Formula, Case, Theory, Remark, Highest occupied state of the slab's upper half relative to the vacuum level [eV], LUMO energy of the top half of the slab with respect to the vacuum level [eV]
"OH/H-terminated Ge(100)-(2×1), one OH and one H per dimer with the OH all on one side of the row, with 2.3 OH per nm² replaced by F", in-plane supercell area: 1.28 nm2, r2SCAN+rVV10, this method missed its lab check on level shifts, -5.83, -4.44